Q: What does N12 give for monoclinic PbGe₃Si₁₄C₂ (#6) (+2% biaxial strain in (100), no Poisson relaxation)?
A: The E(ε) − E(0) is 10.60 meV per atom and the mean biaxial stress (tension positive) is 4.463 GPa.

Q: What does PBEsol+SOC give for tetragonal GdAgOSe (#129) (+4.5% (001) biaxial strain)?
A: The maximum spin magnetic moment on a single atom is 6.726 μ_B and the largest magnitude of the atomic orbital moment μL is 0.029 μ_B.